rev-vdW-DF2 run on HI adsorbed on Ir(111) with an F precoverage of 13.6 nm⁻², 1.03 nm² cell (remark: an adsorbed state may be short-lived) finished: d_min(I–Ir), adsorbate I to surface Ir = 2.67 Å, d(I–H) in the adsorbate = 1.65 Å